compound; symmetry; method; remark; result
tin silicide (Sn11Si); #5; MACE-MPA-0 (machine-learned potential); -; "G_VRH 10.61 GPa; E_VRH 28.40 GPa; frequency of the highest optical mode at Γ in the computed cell 258.8 cm-1; mixing energy relative to Si and Sn in the P43212 structure 32.34 meV per atom; Poisson's ratio (Hill) 0.338; H_V (empirical estimate) 1.603 GPa"
Bi2Te2Se; #12; rev-vdW-DF2; -; "G_VRH 19.84 GPa; E_VRH 49.32 GPa; Poisson's ratio (Hill) 0.243"
Ba2AuO2Cl; #166; HSE; -; "G_VRH 15.09 GPa; E_VRH 40.67 GPa; elastic stiffness constant C11 71.63 GPa; elastic stiffness constant C12 38.91 GPa; elastic stiffness constant C13 29.06 GPa; elastic stiffness constant C33 64.86 GPa"
Na2TlNbO4; I-42m; MACE-MPA-0 (machine-learned potential); doubtful: it relaxed to a cell whose proportions differ from the given one's by over 8%; "G_VRH 6.06 GPa; E_VRH 16.88 GPa; elastic stiffness constant C11 71.24 GPa; elastic stiffness constant C12 30.93 GPa; elastic stiffness constant C13 32.84 GPa; elastic stiffness constant C33 23.37 GPa"
strontium calcium hafnium antimonide (Sr3CaHf4Sb8); #166; PET-OMat-S (machine-learned potential); -; "G_VRH 26.13 GPa; E_VRH 67.21 GPa; elastic stiffness constant C11 83.93 GPa; elastic stiffness constant C12 27.76 GPa; elastic stiffness constant C13 43.42 GPa; elastic stiffness constant C33 74.74 GPa"
indium gallium aluminum nitride (InGa3Al2N6); #157; PET-MAD-S 1.6 (machine-learned potential); -; "G_VRH 106.3 GPa; E_VRH 267.9 GPa; elastic stiffness constant C11 342.5 GPa; elastic stiffness constant C12 124.3 GPa; elastic stiffness constant C13 96.50 GPa; elastic stiffness constant C33 355.1 GPa"
cesium thallium gallium oxide (Cs3TlGa2O6); #12; HSE; -; "G_VRH 29.52 GPa; E_VRH 80.68 GPa; energy relative to the composition-weighted average of CsTlO2 and CsGaO2 in their R-3m forms 13.50 meV per atom; Poisson's ratio (Hill) 0.367; longitudinal sound velocity v_l (polycrystalline) 4.358 km s⁻¹; isotropic aggregate V_S 1.999 km s⁻¹"
intermetallic CoNi3; #123; PET-OMat-S (machine-learned potential); -; "G_VRH 96.23 GPa; E_VRH 248.3 GPa; elastic stiffness constant C11 363.9 GPa; elastic stiffness constant C12 78.86 GPa; elastic stiffness constant C13 153.6 GPa; elastic stiffness constant C33 276.7 GPa"